DFT results

Compound & Symmetry & Method & Remark & Result \\
\hline
NaBr(110) deposited on LiZnN(110) & - & r²SCAN+rVV10 with HSE06 band edges & - & valence-band edge of the film above that of the substrate -2.60 eV; conduction-band edge of the film above that of the substrate 0.841 eV \\
HfC(100) grown on NiTe$_2$(0001) & - & r²SCAN+rVV10 & - & work per unit area to separate the interface into two free surfaces 0.861 J m⁻²; shortest nearest-neighbour distance across the interface 3.01 angstrom; ΔΦ (film relative to the substrate) -0.468 eV \\
K0.5Na0.5NbO3/KTa0.25Nb0.75O3 on K0.5Na0.5NbO3(001) & - & a dielectric-dependent hybrid+SOC & this method failed a lab check: barrier for electrons & conduction-band edge of the second layer above that of the first layer -0.0286 eV \\
NiSi(001) grown on ZnF$_2$(100) & - & r²SCAN+rVV10 & this method failed a lab check: work of separation & work per unit area to separate the interface into two free surfaces 1.27 J m⁻² \\
Hf$_3$Al$_3$C$_5$(0001) grown on AlAs(110) & - & r²SCAN+rVV10 & - & shortest nearest-neighbour distance across the interface 2.44 angstrom; interfacial dipole shift -1.64 eV \\
CaWO$_4$(001) deposited on monoclinic BiVO$_4$(010) & - & r²SCAN+rVV10 with HSE06 band edges & - & valence-band edge of the film above that of the substrate -1.18 eV; conduction-band edge of the film above that of the substrate 1.26 eV \\
tetragonal Ti$_3$Si & I$\bar{4}$, #82 & r2SCAN & - & shear elastic modulus 65 GPa; Young's modulus of elasticity 168 GPa \\
Pd$_2$B(101) on a MgO(100) substrate, lattice match 2 & - & r²SCAN+rVV10 with HSE06 band edges & this method failed a lab check: a barrier's change between two metals on one substrate & n-type SBH 4.21 eV; p-type SBH 2.49 eV \\
MnFe3Co2Rh2 & Pn-3m & r2SCAN & - & misfit strain for the best symmetry-preserving match to InP(001) 0.5 %; MCIA on InP(001) (mismatch ≤ 2%) 35 Å²; epitaxial strain on InP(001) (best simple symmetry-preserving lattice match) 0.5 %; strain ε at the optimal simple lattice match with InP(001) 0.5 % \\
P6422 TaSi2(0001) on P42/ncm AuI(001) & - & r²SCAN+rVV10 & this method failed a lab check: work of separation & work per unit area to separate the interface into two free surfaces 0.637 J m⁻² \\
monoclinic PbHg$_4$Zn$_4$Sn$_3$O$_{16}$ & P2, #3 & derived from HSE06 and from an estimate of the branch point (r²SCAN) & - & shifted BPE referenced to the bottom of the conduction band 1.260 eV \\
ZnPtF$_6$(01$\bar{1}$2) grown on WS$_2$(0001) & - & r²SCAN+rVV10 & - & work per unit area to separate the interface into two free surfaces 0.225 J m⁻²; shortest nearest-neighbour distance across the interface 2.80 angstrom; interfacial dipole shift 1.16 eV \\